Calculated properties

[r2SCAN+rVV10] ZnHPTeO6 (001) [P21, #4]: ionization energy = 6.59 eV
[r2SCAN+rVV10] KY2SbTe2 (01-12) [P-3m1, #164]: ionization energy = 4.32 eV
[DFT (r2SCAN)] Sr10As2Se7 [P-1], (010) surface: ionization energy = 2.93 eV
[r2SCAN+rVV10] PtGe2Te2I2Br2 (0001) [P-3m1, #164]: ionization energy = 4.49 eV
[DFT (r2SCAN)] Ba2TiO4 [I4/mmm], (001) surface: ionization energy = 3.37 eV
[DFT (r2SCAN)] AgBi2TaTe2O10 [P-1], (001) surface: ionization energy = 5.05 eV
[DFT (PBEsol)] Si5O4N4 [Pmc21], (010) surface: ionization energy = 6.70 eV
[r2SCAN+rVV10] In2(CN2)3 (110) [C2/m, #12]: ionization energy = 6.74 eV
[r2SCAN+rVV10] Rb2MoS4 (001) [Pnma, #62]: ionization energy = 5.16 eV
[r2SCAN+rVV10] RbScO2 [P63/mmc], (0001) surface: ionization energy = 1.36 eV
[DFT (r2SCAN)] Ca7CdZn16Sb16 (001) [C2/m, #12]: ionization energy = 4.49 eV
[DFT (r2SCAN)] MgB2N2 [R-3m], (10-14) surface: ionization energy = 2.31 eV
[DFT (r2SCAN)] Hf2SnO5 [P21/c], (100) surface: ionization energy = 5.83 eV
[DFT (r2SCAN)] CsScAl4CTe2Se4 (100) [I-4m2, #119]: ionization energy = 5.74 eV
[r2SCAN+rVV10] Sr3ScAlN4 [Pnna], (001) surface: ionization energy = 2.65 eV
[DFT (r2SCAN)] zinc-blende CdTe [F-43m], (110) surface: ionization energy = 5.52 eV; vs expt.: ionisation energy 5.78 eV ((110) face, photothreshold)
[DFT (r2SCAN)] La3P2N [Pnma], (013) surface: ionization energy = 3.66 eV
[DFT (r2SCAN)] La10O10TeSe4 (01-15) [P-3m1, #164]: ionization energy = 3.66 eV
[DFT (r2SCAN)] Y2BeB2O7 [P-421m], (201) surface: ionization energy = 5.93 eV
[DFT (r2SCAN)] Nb4O5 [P42/nmc], (201) surface: ionization energy = 3.91 eV
[DFT (r2SCAN)] Y7ScO12 (21-1) [C2/c, #15]: ionization energy = 5.73 eV
[r2SCAN+U+rVV10] NaCuO2 (100) [C2/m, #12]: ionization energy = 5.83 eV
[DFT (r2SCAN)] chalcopyrite ZnSnN2 (110): ionization energy = 5.52 eV
[r2SCAN+rVV10] Ba2MgSe3 [Pnma], (210) surface: ionization energy = 4.35 eV
[DFT (r2SCAN)] RaBaGaTaO6 [F-43m], (110) surface: ionization energy = 5.95 eV
[DFT (r2SCAN)] InAlO3 (100) [C2/m, #12]: ionization energy = 6.90 eV
[DFT (r2SCAN)] Cu2CdGe3S8 (100) [C2, #5]: ionization energy = 5.93 eV
[DFT (r2SCAN)] costibite CoSbS (110), without spin polarization: ionization energy = 4.80 eV
[DFT (r2SCAN)] CdZnO2 (110) [I-42d, #122]: ionization energy = 5.82 eV
[r2SCAN+U] Mg3CdV2F12 [Cmm2], (100) surface: ionization energy = 4.59 eV
[DFT (r2SCAN)] Sr2TiGeO6 [Fm-3m], (211) surface: ionization energy = 6.48 eV
[r2SCAN+rVV10] Na5Mg10In4GaTe20 (102) [P21, #4]: ionization energy = 5.46 eV